Calculated properties

Task: estimate the r2SCAN + T-matrix and Boltzmann transport result for a substitutional Be impurity at the C site ($\mathrm{Be_{C}}$) in 4H-silicon carbide (4H polytype, quasi-cubic (k) C site, charge -2, no free-carrier scattering, 1e20 defects/cm³) (remark: this method missed its lab check on dopants that give free carriers; the defect's scattering is probably a little low; the change in the bonds probably reaches beyond the atoms calculated).
Answer: average phonon-defect scattering rate at 2 THz due to force-constant changes only 0.14 ns⁻¹, average phonon-defect scattering rate at 3 THz due to force-constant changes only 0.70 ns⁻¹, average phonon-defect scattering rate at 4 THz due to force-constant changes only 2.4 ns⁻¹, average phonon-defect scattering rate at 6 THz due to force-constant changes only 20 ns⁻¹, average phonon-defect scattering rate at 8 THz due to force-constant changes only 140 ns⁻¹ and average phonon-defect scattering rate at 12 THz due to force-constant changes only 110 ns⁻¹

Task: estimate the PBEsol (partly with r2SCAN force constants) + T-matrix and Boltzmann transport result for a substitutional Sn impurity at the As site ($\mathrm{Sn_{As}}$) in ZB gallium arsenide (charge -1, no free-carrier scattering, 1e20 defects/cm³) (remark: the same calculation in r2SCAN missed its lab check on dopants that give free carriers; the defect's scattering is probably a little low).
Answer: average phonon-defect scattering rate at 0.5 THz due to force-constant changes only 0.012 ns⁻¹, average phonon-defect scattering rate at 1 THz due to force-constant changes only 0.27 ns⁻¹, average phonon-defect scattering rate at 1.5 THz due to force-constant changes only 4.3 ns⁻¹, average phonon-defect scattering rate at 2 THz due to force-constant changes only 55 ns⁻¹, average phonon-defect scattering rate at 3 THz due to force-constant changes only 35 ns⁻¹ and average phonon-defect scattering rate at 4 THz due to force-constant changes only 0.96 ns⁻¹

Q: What does r2SCAN + T-matrix and Boltzmann transport give for a substitutional Sb impurity at the Ga site ($\mathrm{Sb_{Ga}}$) in alpha-gallium(III) oxide (space group R$\bar{3}$c) (charge +2, no free-carrier scattering, 1e20 defects/cm³) (remark: this method missed its lab check on dopants that give free carriers; the defect's scattering is probably a little low)?
A: The average phonon-defect scattering rate at 1.5 THz due to force-constant changes only is 0.47 ns⁻¹, the average phonon-defect scattering rate at 2 THz due to force-constant changes only is 1.8 ns⁻¹, the average phonon-defect scattering rate at 3 THz due to force-constant changes only is 13 ns⁻¹, the average phonon-defect scattering rate at 4 THz due to force-constant changes only is 50 ns⁻¹, the average phonon-defect scattering rate at 6 THz due to force-constant changes only is 37 ns⁻¹ and the average phonon-defect scattering rate at 8 THz due to force-constant changes only is 89 ns⁻¹.